Calculated properties

When dimethylbis(methylcyclopentadienyl)hafnium adsorbed on a full inhibitor layer of bis(dimethylamino)dimethylsilane (bound by SiMe2(NMe2)2 + H* → SiC4H12N* + C2H7N; 2.1 per nm²), less one molecule per cell, on non-crystalline SiO2 with 4.1 surface OH groups per square nanometer (supercell area 1.45 nm², p_gas = 10 Pa) is calculated with transition-state theory on ωB97M-V//r²SCAN+rVV10 (remark: not checked against measurements; one patch of a glass that a learned potential made; the reference layer relaxed to a lower form; the slab has a lower form; with estimated vibrations), the common logarithm of the fraction of sites occupied by the intact molecule at equilibrium at 250 °C, disregarding reactions is -5.3.